formula; symmetry; functional; remark; mean electron mass [m_e]
silver lanthanum double tungstate (LaAgW2O8); I-4, tetragonal; GGA-PBEsol; -; 1.23
HfZnO3; R-3, rhombohedral; DFT-LDA; -; 0.40
Zn3SeTe2; I-4m2; GGA-PBEsol; -; 0.08
MgSr2BN3; P4/mmm, tetragonal; HLE17; -; 0.23
Zn5S2SeTe2; Cm, monoclinic; AM05; -; 0.11
CuBaBSe3; C2/m, monoclinic; r2SCAN+D3(BJ)-ATM+SOC; -; 0.49
Ti2SiGeO8; I-4m2, tetragonal; HISS; -; 2.91
Pb2CdS3; Immm, orthorhombic; TASK; -; 0.27
SrCa2SSe2; Immm; vdW-DF3-opt1; doubtful; 0.39
RbMg4SbBi2; P4/mmm, tetragonal; r²SCAN; doubtful; 0.37
PtVO4; I4_1md, tetragonal; r²SCAN; "not the ground state; doubtful"; 2.31
IrLiRb2Br6; P-3m1, trigonal; r²SCAN; -; 1.01
AlAuIn2Sb2P2; P1, triclinic; GGA-PBEsol; -; 0.07
HgCd3S3Se; R3m, rhombohedral; GGA-PBEsol; -; 0.05
Li2NaAs; Fm-3m, cubic; vdW-DF-cx; -; 0.29
Ga4TeSe3; Pm; r2SCAN+D3(BJ); doubtful; 0.30
PbGe4SeTe4; I4/mmm; HSE; -; 0.08
AuRb2Cs2I2Cl; P2/m, monoclinic; r²SCAN; doubtful; 0.70
Cs2TeICl5; I4mm; r²SCAN; -; 0.60
ZnMg3Na2Rb2As4; Fmm2, orthorhombic; BLYP; -; 0.10
ScLiK2I3Br3; Cm, monoclinic; GGA-PBEsol; doubtful; 1.88
Sc2Sr3O6; I4/mmm, tetragonal; r2SCAN+rVV10; -; 1.31
Zn5S3Te2; I-4m2; revTPSS; -; 0.13
BePb3S2Te2; R3m; HSEsol; -; 0.65